{"formula": "B on Ta's site in amorphous TaN", "case": "mean over sites", "xc": "RPBE on r2SCAN geometries", "remark": "not checked against measurements; a learned potential made the glass", "site-substitution energy against elemental bulk B and Ta [eV]": 1.38}
{"formula": "amorphous gallium-zinc oxide (1:1 Ga:Zn)", "case": "O atom (bonded to 1 Ga and 3 Zn; 3.53 Å from the defect) at interstitial H (charge -1; as a hydroxyl; nearest metals Ga at 2.4 Å, Zn at 2.4 Å, Zn at 2.7 Å, Zn at 3.1 Å and Zn at 3.2 Å)", "xc": "LAK on r2SCAN geometries", "remark": "such values missed their lab check; a learned potential made the glass; metals trap two of the electrons, and in HSE06 such forms are almost never as stable as charge +1; includes a lasting rearrangement of the glass", "¹⁷O quadrupolar coupling constant C_Q [MHz]": 4.06}
{"formula": "amorphous Ta2O5 with 4.7 OH per nm²", "case": "reaction C2H3O2* + H2 → AcOH + H* at a full inhibitor layer of acetic acid (bound by AcOH + OH* → C2H3O2* + H2O; 3.9 per nm²), 1.27 nm² cell", "xc": "optB88-vdW//r2SCAN+rVV10", "remark": "r2SCAN+rVV10 missed its lab check on layers' densities and losses; one patch of a glass that a learned potential made; the reference surface relaxed to a lower form; the slab has a lower form", "barrier height measured from the adsorbed state [eV]": 0.92, "transition-state energy relative to the separated reactants [eV]": 0.80, "reaction energy before product desorption, relative to the separated reactants [eV]": 0.80, "E(separated products) − E(separated reactants) [eV]": 1.98, "E_des of the gaseous product [eV]": 1.18}
{"formula": "gaseous Hf(EtCp)(NMe2)2", "case": "name: bis(dimethylamido)(ethylcyclopentadienyl)hafnium", "xc": "B2GP-PLYP-D3(BJ)//ωB97X-D3(BJ)", "remark": "not checked against measurements; more diffuse functions might bind the anion more", "electron affinity (adiabatic) [eV]": 0.19, "vertical detachment energy of the anion [eV]": 0.26}
{"formula": "Cr on N's site in free-standing monolayer h-BN", "xc": "HSE06", "remark": "the conduction band edge is a weakly bound state; such values missed their lab check", "E_CBM - E(+2/+1) [eV]": 6.39, "donor ionization energy (+1/0) [eV]": 3.95, "E_CBM - E(0/-1) [eV]": 0.95}
{"formula": "isolated neutral Xe–Lu atom pair", "case": "stationary Lu atom bombarded by Xe at the stated lab energy, classical treatment, repulsive wall only, lowest state found", "xc": "scalar-relativistic r2SCAN", "remark": "not checked against measurements", "stopping cross section due to elastic nuclear collisions at 175 eV [eV Å²]": 512, "stopping cross section due to elastic nuclear collisions at 525 eV [eV Å²]": 957, "stopping cross section due to elastic nuclear collisions at 1750 eV [eV Å²]": 1780, "stopping cross section due to elastic nuclear collisions at 5251 eV [eV Å²]": 3010}
{"formula": "N2H4* decomposition to NH2NH* and H* on the (0001) face of ruthenium carrying 2.5 acetylacetonate groups per square nanometer", "case": "1.59 nm² cell, acac: acetylacetonate", "xc": "RPBE//rev-vdW-DF2", "remark": "not checked against measurements", "reaction energy for separately adsorbed reactants and products [eV]": -0.57}
{"formula": "Si2N2O in non-crystalline form", "case": "reaction Si-O + HBr → Si-Br + H-O of one molecule with one Si-O bond, representative scissile bond of 1.64 Å, attacked Si center bearing 1 O and 3 N, departing O 2-fold coordinated by Si with a bond angle of 126°", "xc": "PBE0-D3(BJ) on r2SCAN+rVV10 geometries", "remark": "barely checked against measurements; a learned potential made the glass; probably about 0.2 eV too low, to judge by coupled cluster on molecules; the highest of 2 saddles", "TS energy (relative to the isolated molecule and bare glass) [eV]": 2.98, "barrier height from the molecule's lowest-energy configuration adjacent to the bond [eV]": 2.85}
{"formula": "bare Al(100) following chlorine adsorption, 18.9 × 10¹⁴ cm⁻² Cl added", "case": "removal of one surface atom as AlCl3(g), surface unit cell of 1.27 nm²", "xc": "rev-vdW-DF2//r2SCAN+rVV10", "remark": "not checked against measurements; a rebuilt layer, which a real surface needn't reach; an upper bound", "E_removal (easiest site found, any ligands from the surface) [eV]": -0.20}
{"formula": "the reaction Mo(acac)3* + O* → Mo(acac)2* + CH3C(O)2CHC(CH3)O* on Mo(110)", "case": "acac: acetylacetonate", "xc": "r2SCAN+rVV10//rev-vdW-DF2", "remark": "the same calculation in rev-vdW-DF2 missed its lab check; a much lower path may exist; only an estimate, as no saddle converged", "activation barrier with respect to the separately adsorbed reactants [eV]": 2.27}
{"formula": "rhombohedral LiNbO3", "sg": "R3c", "case": "interstitial Zn atom, best-case growth conditions for incorporation, μ_Zn = 0 eV with the elemental standard state as zero", "xc": "r2SCAN with HSE06 band edges", "remark": "a lower state may be missing; the guest may have taken a host atom's site; not checked against measurements", "formation energy E_f of the defect with charge +2 for a Fermi level at the top of the valence band [eV]": -6.53, "E_form (EF at midgap) [eV]": -1.50}
{"formula": "single I-for-Si substitution in the terminating Si plane of IrSi(011)", "case": "lattice parameters b < a < c", "xc": "r2SCAN+rVV10 on rescaled rev-vdW-DF2 geometries", "remark": "the same calculation in rev-vdW-DF2 missed its lab check on pure metals; reference state: a whole plane shifted sideways, so it may depend on the slab's size", "segregation energy relative to the equivalent site 4.5 Å below the surface (negative if this site is favored) [eV]": -3.53}